Simulation summary

ordered In0.75Ga0.25P0.5As0.5 (P-4m2), V_As[0] defect (site 3 of 3), relative to the pure elements, supercell of 32 atoms | HSE06 hybrid DFT (remark: doubtful: it includes the strain energy of another functional's geometry) | defect formation enthalpy ΔHf 2.78 eV
Si5C (P2/m), V_C[0] defect, 24-atom simulation cell | GGA-PBEsol | DOS within ~0.4 eV of EF 0.236 states/eV per atom
ScLaSe2, thin film exposing the (11-20) face, about 12 Å thick, orientation given in the ordered crystal's axes, with samarium in place of the outermost lanthanum | GGA-PBEsol | average nearest-neighbor distance ⟨dNN⟩ 2.729 Å | z_max − z_min of the atomic positions 10.15 Å | dNN between a substituted site and the rest of the film 2.884 Å
AgYSrSSe2 (Cmcm) | r2SCAN meta-GGA | ΘD (elastic) 262.6 K
Fe2Co2Al7 (C2/m), (010) surface, 11.1 Å film | r2SCAN meta-GGA | magnetization M 0.54 μ_B/atom
AgCu3 (Imma), (001) surface, 22.1 Å film | HSE06 hybrid DFT (remark: doubtful: it includes the strain energy of another functional's geometry) | surface formation energy 0.92 J/m2
SrFe2NAs (Cmcm), P substituting for As, 1 in 6 | PET-OMat-S (machine-learned potential) | ΔE_sub -0.51 eV
TiCu3 (P63/mmc), (0001) surface, 8.3 Å film | PET-OMAD-S (machine-learned potential) | surface formation energy 1.83 J/m2
Sc5SbTe5 (P-1), neutral Te vacancy (site 2 of 3), 33-atom cell, from the pure elements | r2SCAN+SOC (remark: doubtful: it includes the strain energy of another functional's geometry) | defect formation enthalpy ΔHf 3.83 eV
MgHf2O5 (Cmc21), neutral Hf-on-Mg antisite, 32-atom cell, from the pure elements | r2SCAN meta-GGA | defect formation enthalpy ΔHf 2.16 eV
SnCdPbTe3(0 1 0) slab (Imm2), 12.6 Å thick layer | HSE06 hybrid DFT (remark: doubtful: it includes the strain energy of another functional's geometry) | surface formation energy 0.12 J/m2
ZnNi4Y2As3 (P-4m2) | r2SCAN-L | DOS within ~0.4 eV of EF 0.556 states/eV per atom
NaCl-type CdS | r2SCANh (remark: doubtful) | calculated largest gap near EF 1.332 eV | calculated gap between the highest occupied and lowest unoccupied levels 1.332 eV; vs experiment: CdS (β): band gap = 2.5 eV (single crystal)
Mo3V3Si2(10-10) slab (R32), 3.9 Å thick layer | HSE06 hybrid DFT | vacuum work function 4.15 eV
AlTa4C3 MAX phase, Cl_C defect (site 1 of 2), 16.7% Cl-doped | r2SCAN+D3(BJ)-ATM | DOS within ~0.4 eV of EF 0.352 states/eV per atom
Ta3B4 (Immm), Re_Ta defect (7-fold site), 1 in every 15 substituted | SCAN+rVV10 (remark: doubtful: it includes the strain energy of another functional's geometry) | ΔE_sub 1.58 eV